At the HSE06 level, φ-AgIn2 in I4/mcm shows a density of electronic states g(E) within roughly 0.4 eV on either side of the Fermi level of 0.355 states/eV per atom. At the GGA-PBEsol level, a neutral vacancy on the W sublattice (V<sub>W</sub>) (site 3 of 3) in orthorhombic Rh<sub>5</sub>W<sub>3</sub> in Amm2 (32 atoms per supercell) shows a density of electronic states g(E) within roughly 0.4 eV on either side of the Fermi level of 0.793 states/eV per atom. At the GGA-PBEsol level, trigonal Pt<sub>2</sub>IrY<sub>3</sub>Mg<sub>3</sub> in P31m shows a density of electronic states g(E) within roughly 0.4 eV on either side of the Fermi level of 0.664 states/eV per atom. According to HSE06, a Pt dopant on a Sn site (Pt<sub>Sn</sub>) in hexagonal SnTi<sub>3</sub> (5.56% Pt doping) (remark: doubtful: the average over energy may be far from the value at the Fermi level itself, and can even change the other way) has a density of electronic states g(E) within roughly 0.4 eV on either side of the Fermi level of 0.719 states/eV per atom. At the r²SCAN level, an Ag dopant on a Ti site (Ag<sub>Ti</sub>) in anti-CdI2-type Ti<sub>2</sub>O (1 of 18 replaced) shows a density of electronic states g(E) within roughly 0.4 eV on either side of the Fermi level of 0.457 states/eV per atom. At the HSE06 level, a neutral vacancy on the Si sublattice (V<sub>Si</sub>) in cubic GaPtSi in F-43m (48 atoms per supercell) (remark: doubtful) shows a density of electronic states g(E) within roughly 0.4 eV on either side of the Fermi level of 0.328 states/eV per atom. At the HISS level, Ti substituting for V (site 1 of 3) in V5Rh4Pd in P4/mmm (10% Ti) (remark: doubtful: the cell isn't fully relaxed) shows a density of electronic states g(E) within roughly 0.4 eV on either side of the Fermi level of 0.683 states/eV per atom. According to GGA-PBEsol, a Si dopant on a Ga site (Si<sub>Ga</sub>) in hexagonal Al<sub>2</sub>GaC in P6<sub>3</sub>/mmc (5.56% Si doping) has a density of electronic states g(E) within roughly 0.4 eV on either side of the Fermi level of 0.254 states/eV per atom. According to GGA-PBEsol, a neutral vacancy on the Ga sublattice (V<sub>Ga</sub>) (site 1 of 3) in tetragonal Ga<sub>4</sub>ZnCu<sub>3</sub>Ca<sub>2</sub> in P-4m2 (30 atoms per supercell) has a density of electronic states g(E) within roughly 0.4 eV on either side of the Fermi level of 0.444 states/eV per atom. At the HSE06 level, Mn substituting for Ni (next to 6 Ni and 6 Pt) in NiPt in Pmc21 (1 in 12) shows a density of electronic states g(E) within roughly 0.4 eV on either side of the Fermi level of 0.323 states/eV per atom, a near-E<sub>F</sub> spin polarization of -27.39 %, a total spin magnetic moment of the cell of 20.56 μB and a largest single-site spin moment (m<sub>max</sub>) of 4.152 μB. At the GGA-PBEsol level, a Ni dopant on a Cu site (Ni<sub>Cu</sub>) (site 1 of 3) in orthorhombic InCu<sub>5</sub> in Cmmm (1 of 30 replaced) shows a density of electronic states g(E) within roughly 0.4 eV on either side of the Fermi level of 0.324 states/eV per atom. At the optB88-vdW level, a Br dopant on a S site (Br<sub>S</sub>) (site 2 of 5) in monoclinic W<sub>3</sub>TaS<sub>5</sub>Te<sub>3</sub> in Pm (1 of 10 replaced) shows a density of electronic states g(E) within roughly 0.4 eV on either side of the Fermi level of 0.308 states/eV per atom. According to GGA-PBEsol, Sr9YAg4Zn2 in Cm (far pair) has a density of electronic states g(E) within roughly 0.4 eV on either side of the Fermi level of 0.874 states/eV per atom and an E<sub>int</sub> of the pair (< 0 for attraction) of -0.039 eV. At the LDA level, tetragonal Zr<sub>4</sub>NS in I4<sub>1</sub>md shows a density of electronic states g(E) within roughly 0.4 eV on either side of the Fermi level of 0.539 states/eV per atom. At the GGA-PBEsol level, Hf substituting for Sc in YScPt2 in Fm-3m (1 in 8) shows a density of electronic states g(E) within roughly 0.4 eV on either side of the Fermi level of 0.622 states/eV per atom. At the HSE06 level, Zr substituting for Pd in PdTe2 in P-3m1 (1 in 9) shows a density of electronic states g(E) within roughly 0.4 eV on either side of the Fermi level of 0.370 states/eV per atom.